Computed values

a ferroelectric Pca2_1 ZrO2(001) film sandwiched between Mo(110) electrodes under short-circuit conditions (8 cation planes thick, bcc Mo strained to fit the film, abrupt single-domain model, polarization counted from cubic fluorite, with 1/2 N added for each outermost cation at its top interface, polarized away from the top interface, at the interface that the polarization points away from) was studied in r2SCAN+rVV10 (remark: not checked against measurements), where its number of contacts from film N to electrode Mo, normalized by interface area equals 11.3 per nm², its minimum N(film)–Mo(electrode) interatomic distance d_min equals 2.05 Å, its ⟨d⟩ of N(film)–Mo(electrode) contacts equals 2.14 Å, its number of contacts from film O to electrode Mo, normalized by interface area equals 20.0 per nm², its minimum O(film)–Mo(electrode) interatomic distance d_min equals 2.05 Å and its ⟨d⟩ of O(film)–Mo(electrode) contacts equals 2.16 Å.